Ru (Fm-3m, cubic), in shear on (111) along [1-10], other stresses relaxed by PBEsol (remark: not checked against measurements; in r2SCAN an instability sets in before the peak) → engineering shear strain at the peak stress 21 %
Mo3Si (molybdenum silicide) (Pm-3n, cubic), Cr3Si-type structure, in shear on (001) along [110], other stresses relaxed by RPBE (remark: not checked against measurements) → engineering shear strain at the peak stress 28 %